crystal & symmetry & theory & elastic Debye temperature [K] \\
\hline
trigonal CsI$_3$Na$_2$ & P-3m1, trigonal & DFT-PBEsol & 129.8 \\
Rb2Li2MgZnSe4 & C222 & MACE-MPA-0 (machine-learned potential) & 213.9 \\
hexagonal B$_8$Lu$_3$Sc & P6/mmm, hexagonal & DFT-PBEsol & 696.3 \\
tetragonal ordered In$_{0.5}$Ga$_{0.5}$Sb$_{0.75}$As$_{0.25}$ & P4mm, tetragonal & PET-OMAD-S (machine-learned potential) & 174.6 \\
triclinic InPS$_2$Se$_2$ & P1, triclinic & DFT-r2SCAN & 199.3 \\
trigonal AsGa$_2$InN$_2$ & P3m1, trigonal & DFT-PBEsol & 359.5 \\
orthorhombic AlInScSn & Pmmm, orthorhombic & DFT-HSE06 & 252.1 \\
tetragonal CaS$_2$ (calcium disulfide) & I4/mcm, tetragonal & DFT (LDA) & 465.8 \\
tetragonal Cl$_2$Cs$_2$I$_2$Mg & I4/mmm, tetragonal & DFT-PBEsol & 135.9 \\
trigonal IrNaTe$_2$ & P-3m1, trigonal & SG4 & 212.2 \\
TaVRu2 & P4/mmm & DFT-PBEsol & 337.0 \\
monoclinic AsNSr$_6$ & C2/m, monoclinic & DFT-PBEsol & 180.5 \\